Compound, Space group, Theory, Remark, Formation energy referenced to the P3121 phases of SiO2 and SnO2 [meV per atom]
SnSi2O6, C2, r²SCAN, doubtful: it includes the strain energy of another functional's geometry, 7.628